Formula	Symmetry	System	Functional	Remark	Result
gaseous Pt(vtms)(CO)2	-	name: dicarbonyl(vinyltrimethylsilane)platinum	G0W0@ωB97X-D3(BJ)//ωB97X-D3(BJ)	not checked against measurements	ionization energy of occupied level 19, counted from the highest, degenerate levels grouped 19.2 eV; ionization energy of occupied level 20, counted from the highest, degenerate levels grouped 21.9 eV; ionization energy of occupied level 21, counted from the highest, degenerate levels grouped 22.8 eV; ionization energy of occupied level 22, counted from the highest, degenerate levels grouped 23.9 eV; ionization energy of occupied level 23, counted from the highest, degenerate levels grouped 35.0 eV
a-GaZnO (Ga:Zn = 1:2)	-	Ga atom (bonded to 4 O; 3.85 Å from the defect) at an O vacancy holding one H (charge -1; as H on metal; the missing O was bonded to 1 Ga and 2 Zn; nearest metals Zn at 1.4 Å, Ga at 1.6 Å, Zn at 2.3 Å, Zn at 3.2 Å and Zn at 3.3 Å)	LAK on r2SCAN geometries	such values missed their lab check; a learned potential made the glass; metals trap two of the electrons, and in HSE06 such forms are almost never as stable as charge +1	⁷¹Ga C_Q -10.9 MHz
Sn_Ir in a-Ir₄₅Ta₅₅	-	site-averaged	DFT (r2SCAN)	not checked against measurements; a learned potential made the glass; only 2 sites gave a value	substitution energy relative to bulk Sn and bulk Ir 1.41 eV
monolayer of AlInS₃ adopting the α-In₂Se₃ structure, layer sequence S–In–S–Al–S from top to bottom	-	top-tetrahedral reversed form strained to the lattice of the bottom-tetrahedral polar form	DFT (r2SCAN)	not checked against measurements	energy relative to the polar form 316.70 meV per 5-atom cell; electrostatic potential jump across the slab, top minus bottom vacuum 1.777 V
near-interface H_i at the GaAs(110)/HfO₂ interface	-	5.4 Å into the amorphous HfO2 from interface 1, the upper (110) face of GaAs against HfO2, bonded to 1 O at charge +1, bonded to 2 Hf at charge -1	hybrid DFT (HSE06)	one site in one model; one charge is only metastable; the H stays a proton, with its electrons on the stack's own atoms; this method missed its lab check	(+1/0) charge transition level above the VBM of GaAs 1.60 eV; EC − Et (+1/0, GaAs) -0.35 eV; +1/0 CTL referenced to the VBM of amorphous HfO₂ 5.01 eV; (+1/0) charge transition level below the CBM of amorphous HfO₂ 0.55 eV; (0/-1) charge transition level above the VBM of GaAs -1.33 eV; EC − Et (0/-1, GaAs) 2.57 eV
ScN	Fm-3m	in shear on (110) along [1-10], other stresses relaxed	DFT (r2SCAN)	past the first instability in r2SCAN	change in volume when sheared to 28% strain 10.5 %; change in volume when sheared to 31.5% strain 12.8 %; change in volume when sheared to 35% strain 15.2 %
O vacancy near the interface of monoclinic-phase ZrO₂(001) on an amorphous SiO₂ layer	-	2.6 Å into the monoclinic ZrO2 from interface 2, at a site bonded to 4 Zr, Fermi level at the VBM of monoclinic ZrO2, against O2 molecules	DFT (r2SCAN)	one site in one model; not checked against measurements	E_f (q = +2) 0.07 eV; E_f (q = +1) 3.11 eV; E_f (q = 0) 6.37 eV
gas-phase SiH₄ activation by RhH(PF₃)₃ through oxidative addition to yield RhH₂(SiH₃)(PF₃)₃	-	-	r2SCAN-D4//ωB97X-D3(BJ)	the same calculation in ωB97M-V missed its lab check on activation energies; a far lower saddle may exist	singlet TS enthalpy at 298 K with respect to the isolated reactants (step 2 of 2) -51.0 kJ mol⁻¹